Calculated properties

With r2SCAN+rVV10, we obtain for an individual N atom on an uncovered NiAl(110) substrate (remark: not checked against measurements) an adsorption energy from the free atom (negative if bound) of -5.338 eV.